Simulation summary

At the DFT (PBEsol) level, AlN (wurtzite, P6_3mc) ((0001) film with ε<sub>xx</sub> = ε<sub>yy</sub> = +1% in the film plane, all dipoles reversed together via the layered hexagonal structure) (remark: the same calculation in r2SCAN+rVV10 missed its lab check; real films switch at far lower fields) shows an intrinsic coercive field from the path's steepest slope (forward) of 31.6 MV/cm and an intrinsic coercive field from the path's steepest slope (backward) of 31.7 MV/cm.
According to DFT (PBEsol), cation-codoped polar orthorhombic Hf<sub>0.5</sub>Zr<sub>0.5</sub>O<sub>2</sub> containing Sc (6.25% of cation sites) and Ta (6.25% of cation sites) (zero external stress, single Hf<sub>14</sub>Zr<sub>14</sub>Sc<sub>2</sub>Ta<sub>2</sub>O<sub>64</sub> SQS cell, concerted ferroelectric switching via tetragonal geometry) (remark: the same calculation in r2SCAN+rVV10 missed its lab check; real films switch at far lower fields) has an intrinsic coercive field from the path's steepest slope (forward) of 13.8 MV/cm and an intrinsic coercive field from the path's steepest slope (backward) of 15.4 MV/cm.
According to r2SCAN+rVV10, ZnO (wurtzite), Ca content 25% of cation sites (stress-free, single Zn<sub>36</sub>Ca<sub>12</sub>O<sub>48</sub> special quasirandom structure, collective polarization reversal through the hexagonal-BN-like intermediate) (remark: this method missed its lab check; real films switch at far lower fields) has an intrinsic coercive field from the path's steepest slope (forward) of 12.2 MV/cm and an intrinsic coercive field from the path's steepest slope (backward) of 10.7 MV/cm.
According to DFT (r2SCAN), polar orthorhombic (Pca21) ZrO<sub>2</sub> with Ti on 18.8% of the cation sites (zero stress, single Zr<sub>26</sub>Ti<sub>6</sub>O<sub>64</sub> SQS cell, homogeneous polarization switching with polar and spacer layers interchanged) (remark: the same calculation in r2SCAN+rVV10 missed its lab check; another path to the same state is lower; real films switch at far lower fields) has an intrinsic coercive field from the path's steepest slope (forward) of 5.1 MV/cm and an intrinsic coercive field from the path's steepest slope (backward) of 8.1 MV/cm.
According to r2SCAN+rVV10, Al<sub>0.75</sub>Sc<sub>0.25</sub>N (wurtzite), Y content 16.7% of cation sites ((0001) film, +2% biaxial strain, Al<sub>28</sub>Sc<sub>12</sub>Y<sub>8</sub>N<sub>48</sub> SQS cell, homogeneous polarization switching via the h-BN-like structure) (remark: this method missed its lab check; real films switch at far lower fields) has an intrinsic coercive field from the path's steepest slope (forward) of 15.4 MV/cm and an intrinsic coercive field from the path's steepest slope (backward) of 16.0 MV/cm.
At the DFT (PBEsol) level, polar orthorhombic Hf<sub>0.5</sub>Zr<sub>0.5</sub>O<sub>2</sub> (space group 29) with cation-site Y at 6.25% and compensating O vacancies on 1.56% of the O sublattice ((111)-oriented film at +1% epitaxial strain, biaxial, one Hf<sub>15</sub>Zr<sub>15</sub>Y<sub>2</sub>O<sub>63</sub> special quasirandom structure, uniform switching through the Pbcm phase, oxygen ions passing through the cation planes) (remark: the same calculation in r2SCAN+rVV10 missed its lab check; real films switch at far lower fields) shows an intrinsic coercive field from the path's steepest slope (forward) of 18.5 MV/cm and an intrinsic coercive field from the path's steepest slope (backward) of 17.4 MV/cm.
At the DFT (PBEsol) level, polar orthorhombic HfO<sub>2</sub> (space group 29) with cation-site Nd at 6.25% and compensating O vacancies on 1.56% of the O sublattice (zero stress, single Hf<sub>30</sub>Nd<sub>2</sub>O<sub>63</sub> SQS cell, homogeneous polarization switching with polar and spacer layers interchanged) (remark: the same calculation in r2SCAN+rVV10 missed its lab check; another path to the same state is lower; real films switch at far lower fields) shows an intrinsic coercive field from the path's steepest slope (forward) of 15.2 MV/cm and an intrinsic coercive field from the path's steepest slope (backward) of 12.0 MV/cm.
At the DFT (PBEsol) level, AlN (wurtzite), Sc content 25% of cation sites ((0001) film, -2% biaxial strain, Al<sub>36</sub>Sc<sub>12</sub>N<sub>48</sub> SQS cell, homogeneous polarization switching via the h-BN-like structure) (remark: the same calculation in r2SCAN+rVV10 missed its lab check; real films switch at far lower fields) shows an intrinsic coercive field from the path's steepest slope (forward) of 32.6 MV/cm and an intrinsic coercive field from the path's steepest slope (backward) of 32.2 MV/cm.